Calculated properties

With r²SCANh, we obtain for cubic Na2NiH6 [Fm-3m] a formation energy of -0.27 eV/atom.

Calculations on triclinic Nb4Tc2O15 [P-1] with r²SCAN yield a formation energy of -2.41 eV/atom.

With GGA-PBEsol, we obtain for tetragonal Ti3RePt [I4mm] a formation energy of -0.61 eV/atom.

Calculations on rhombohedral Ca2CrSiO7·3H2O [R3] with the RPA on the volume (on r²SCAN's orbitals) yield a volume by the RPA of 10.66 Å³ per atom.

Calculations on tetragonal Ti2VZn [P4_2/mmc] with r²SCAN yield a formation energy of -0.10 eV/atom.

Calculations on orthorhombic Ag2Nb2S5 [Pnma] with r²SCAN+rVV10 yield a volume of 18.6 Å³/atom.

With r²SCAN, we obtain for rhombohedral Sc6HfN6 [R-3] a volume of 12.4 Å³/atom.

With r²SCAN, we obtain for orthorhombic BeSi2O5 [Pnma] a theoretical band gap of 5.68 eV.

Calculations on trigonal bismuth (Bi) [P-3c1] with r²SCAN+rVV10 yield a net magnetic moment of 0.00 μB/atom.

With r²SCAN+rVV10, we obtain for monoclinic Zn2PdIrS5 [Pm] a volume of 18.3 Å³/atom.

Calculations on the (1 0 1) face of monoclinic Na5LiB6O12 [C2] with r²SCAN yield a surface energy of 0.52 J/m2.

With r²SCAN+rVV10, we obtain for tetragonal RuIrTeO6 [P4_2nm] a volume of 11.3 Å³/atom.

With r²SCAN+rVV10, we obtain for HgCdZn2Te4 [I-42m] a density of 6.34 g/cm³, an energy above competing phases of 12 meV/atom and a cohesive energy of 2.36 eV/atom.

Calculations on the (0001) face of rhombohedral Cs2HgP [R-3m] with r²SCAN+rVV10 yield a surface energy of 0.28 J/m2.

With r²SCAN, we obtain for the (1 0 -1) face of monoclinic cobalt monosilicide (CoSi) [P2_1/c] (no spin) a surface energy of 1.98 J/m2.

With r²SCAN+U, we obtain for orthorhombic Mg4Ni2TcO8 [Pmmn] a theoretical least direct gap of 2.34 eV.